Computed values

Q: What does PBEsol give for PdY (space group Cmcm, No. 63) (+1.2% uniaxial strain along [010]) (remark: without LO-TO splitting)?
A: The top zone-centre optical mode is 167 cm-1.

Task: estimate the GFN1-xTB (tight binding) result for HgW8 (space group I4/mmm, No. 139) (remark: without LO-TO splitting).
Answer: top zone-centre optical mode 211 cm-1

Task: estimate the r2SCAN result for Al2Zn2Gd (space group I4/mmm, No. 139) (remark: without LO-TO splitting).
Answer: top zone-centre optical mode 296 cm-1

Task: estimate the r2SCAN result for SnCo2LaSi (space group I4mm, No. 107) (remark: without LO-TO splitting).
Answer: top zone-centre optical mode 381 cm-1

Task: estimate the SOGGA result for Mg7Ga (space group Fm-3m) (remark: without LO-TO splitting).
Answer: top zone-centre optical mode 284 cm-1

Q: What does PET-OMAD-S (machine-learned potential) give for AlIn2ScN4 (space group R-3m, No. 166) (at 8 GPa) (remark: without LO-TO splitting)?
A: The top zone-centre optical mode is 672 cm-1.

Task: estimate the PET-OMat-S (machine-learned potential) result for TiMg6O8 (space group Fm-3m, No. 225) (remark: without LO-TO splitting).
Answer: top zone-centre optical mode 638 cm-1

Task: estimate the r2SCAN result for Sr4CdHgAs4 (space group Cm) (remark: without LO-TO splitting).
Answer: top zone-centre optical mode 178 cm-1

Q: What does MACE-MPA-0 (machine-learned potential) give for In3ScO6 (space group R-3) (remark: without LO-TO splitting)?
A: The top zone-centre optical mode is 613 cm-1.

Task: estimate the vdW-DF3-opt2 result for B2 CaTe (remark: without LO-TO splitting).
Answer: top zone-centre optical mode 90 cm-1

Q: What does PBEsol give for Ga2Al2As3P (space group R3m) (remark: without LO-TO splitting)?
A: The top zone-centre optical mode is 430 cm-1.

Q: What does PET-MAD-S 1.6 (machine-learned potential) give for RhGaS (space group Pmn21) (+1% uniaxial strain along [010]) (remark: without LO-TO splitting)?
A: The top zone-centre optical mode is 389 cm-1.

Task: estimate the PBEsol result for NbAuPd (space group Cmme) (remark: doubtful: it relaxed to a cell whose proportions differ from the given one's by over 8%; without LO-TO splitting).
Answer: top zone-centre optical mode 247 cm-1

Q: What does SevenNet-l3i5 (machine-learned potential) give for Y5SbBi4 (space group Immm, No. 71) (remark: without LO-TO splitting)?
A: The top zone-centre optical mode is 149 cm-1.

Q: What does HSE06 give for GaMo2C (space group R3m, No. 160) (remark: without LO-TO splitting)?
A: The top zone-centre optical mode is 674 cm-1.

Task: estimate the r2SCAN result for Si4GeC3 (space group P-43m, No. 215) (-1.6% biaxial strain in the (001) plane) (remark: without LO-TO splitting).
Answer: top zone-centre optical mode 685 cm-1

Q: What does LDA give for In2Sn2STe4 (space group P-3m1, No. 164) (remark: without LO-TO splitting)?
A: The top zone-centre optical mode is 181 cm-1.

Task: estimate the WC result for GaAuYCd (space group F-43m, No. 216) (remark: without LO-TO splitting).
Answer: top zone-centre optical mode 175 cm-1

Task: estimate the PET-OMat-S (machine-learned potential) result for ZnMgPd4Ca4 (space group C2/m, No. 12) (remark: without LO-TO splitting).
Answer: top zone-centre optical mode 285 cm-1

Q: What does PBEsol give for Zn2PdRu (space group P4/mmm, No. 123) (remark: without LO-TO splitting)?
A: The top zone-centre optical mode is 259 cm-1.

Q: What does r2SCAN give for La5AgS8 (space group I-4) (remark: without LO-TO splitting)?
A: The top zone-centre optical mode is 288 cm-1.

Q: What does PET-OMat-S (machine-learned potential) give for C49 TiSi2 (+4.5% uniaxial strain along [001]) (remark: without LO-TO splitting)?
A: The top zone-centre optical mode is 414 cm-1.

Q: What does PBEsol give for SrLiNaBr4 (space group Cm, No. 8) (at 2 GPa) (remark: without LO-TO splitting)?
A: The top zone-centre optical mode is 266 cm-1.

Task: estimate the r2SCAN result for Zn2PtHf (space group F-43m, No. 216) (remark: without LO-TO splitting).
Answer: top zone-centre optical mode 176 cm-1